Simulation summary

CdIr7 (#225), cell parameters taken from Ir7In by r²SCAN (remark: doubtful) => density of states within about 0.2 eV of the Fermi level 0.727 states/eV per atom
ZnAuRuZr (#47) by HISS => density of states within about 0.2 eV of the Fermi level 0.321 states/eV per atom, mean Fermi velocity 5.990 10⁵ m/s
AlB2-type ZrB2, +1% biaxial strain parallel to (10-10), zero out-of-plane strain by LDA => density of states within about 0.2 eV of the Fermi level 0.102 states/eV per atom, energy relative to the unstrained cell 4.148 meV/atom, mean in-plane stress, positive in tension 6.559 GPa
Pt2TiS3Se3 (#156), -4.5% biaxial strain parallel to (0001), zero out-of-plane strain by r2SCAN+D3(BJ) => density of states within about 0.2 eV of the Fermi level 0.113 states/eV per atom, energy relative to the unstrained cell 56.39 meV/atom, mean in-plane stress, positive in tension -10.45 GPa
Lu2N (#166), cell parameters taken from Sc2N by GGA-PBEsol => density of states within about 0.2 eV of the Fermi level 0.567 states/eV per atom, mean Fermi velocity 4.035 10⁵ m/s, Drude plasma energy (mean over directions) 4.431 eV, Drude plasma energy (in the basal plane) 4.951 eV, Drude plasma energy (along c) 3.144 eV, resistivity times mean free path, ρλ (mean over directions) 12.21 10⁻¹⁶ Ω m²
Au2ZnSb (R3m) by r²SCAN => density of states within about 0.2 eV of the Fermi level 0.346 states/eV per atom, mean Fermi velocity 8.964 10⁵ m/s, Drude plasma energy (mean over directions) 6.505 eV, Drude plasma energy (in the basal plane) 7.092 eV, Drude plasma energy (along c) 5.133 eV, resistivity times mean free path, ρλ (mean over directions) 11.94 10⁻¹⁶ Ω m²
Mg3ZnN (Pm-3m) by HSE06 => density of states within about 0.2 eV of the Fermi level 0.260 states/eV per atom
InAg2PdCo (#156) by SCAN => density of states within about 0.2 eV of the Fermi level 0.468 states/eV per atom, spin polarisation near the Fermi level -19.46 %, largest spin moment on one atom 2.019 μB
Ga4PBi3 (#160) by r²SCAN => density of states within about 0.2 eV of the Fermi level 0.087 states/eV per atom
GeSi2C2Sn (#156) by LDA => density of states within about 0.2 eV of the Fermi level 0.146 states/eV per atom
Ga2Al2N3P (P3m1), +2.4% uniaxial strain along [1-100], other dimensions held by MGGAC => density of states within about 0.2 eV of the Fermi level 0.030 states/eV per atom
PtCa4 (#10) by HISS => density of states within about 0.2 eV of the Fermi level 0.534 states/eV per atom
TaHfInC (P-3m1), on the lattice of TaNbInC by GGA-PBEsol => density of states within about 0.2 eV of the Fermi level 0.284 states/eV per atom
Si3C (#156), external pressure of 20 GPa by GGA-PBEsol => density of states within about 0.2 eV of the Fermi level 0.290 states/eV per atom, mean Fermi velocity 9.298 10⁵ m/s, Drude plasma energy (mean over directions) 8.449 eV, Drude plasma energy (in the basal plane) 8.816 eV, Drude plasma energy (along c) 7.663 eV, resistivity times mean free path, ρλ (mean over directions) 7.815 10⁻¹⁶ Ω m²
RuRh5 (#123) by rSCAN => density of states within about 0.2 eV of the Fermi level 1.156 states/eV per atom
AlCoRuHf (#216) by WC => density of states within about 0.2 eV of the Fermi level 0.111 states/eV per atom
PtRh2Ru (#119), +1.5% strain applied along the [001] axis by GGA-PBEsol => density of states within about 0.2 eV of the Fermi level 1.179 states/eV per atom, mean Fermi velocity 4.504 10⁵ m/s, energy relative to the unstrained cell 3.216 meV/atom, uniaxial stress, positive in tension 5.073 GPa
Zn2BaSi2 (#164) by GGA-PBEsol => density of states within about 0.2 eV of the Fermi level 0.604 states/eV per atom, Drude plasma energy (mean over directions) 4.668 eV, Drude plasma energy (in the basal plane) 4.856 eV, Drude plasma energy (along c) 4.267 eV, resistivity times mean free path, ρλ (mean over directions) 12.95 10⁻¹⁶ Ω m², resistivity times mean free path, ρλ (in the basal plane) 12.15 10⁻¹⁶ Ω m²
W2GaC (R3m) by rSCAN => density of states within about 0.2 eV of the Fermi level 0.589 states/eV per atom, mean Fermi velocity 4.538 10⁵ m/s
Ta3W4Nb (Pmm2) by HSE06 => density of states within about 0.2 eV of the Fermi level 0.709 states/eV per atom
W3Ti (Fm-3m) by GGA-PBEsol (remark: doubtful) => density of states within about 0.2 eV of the Fermi level 0.773 states/eV per atom
Al2NiAgTi2 (#187) by OFR2 => density of states within about 0.2 eV of the Fermi level 0.909 states/eV per atom
PtZr (#51) by LDA => density of states within about 0.2 eV of the Fermi level 0.792 states/eV per atom, mean Fermi velocity 4.241 10⁵ m/s
TaNb3C2N2 (P-6m2) by HSE06 => density of states within about 0.2 eV of the Fermi level 0.342 states/eV per atom